DFT results

According to evGW0 from r2SCAN, zincblende Ge0.5Si0.5 (space group F-43m, no. 216) has a minimum direct band gap (evGW0) of 2.68 eV.
According to evGW0 from r2SCAN, wolframite-type scandium tantalate has a minimum direct band gap (evGW0) of 6.66 eV.